Calculated properties

[r²SCAN] Bi2LaFeO6 [R3] (remark: doubtful: it includes the strain energy of another functional's geometry): mixing enthalpy with respect to R3c BiFeO3 and R3c BiLaO3 = 58.60 meV atom⁻¹